compound & symmetry & functional & remark & formation energy per atom [eV atom⁻¹] \\
\hline
Nb1 Si4 W1 & Cmmm & PBEsol & doubtful: it includes the strain energy of another functional's geometry & -0.50 \\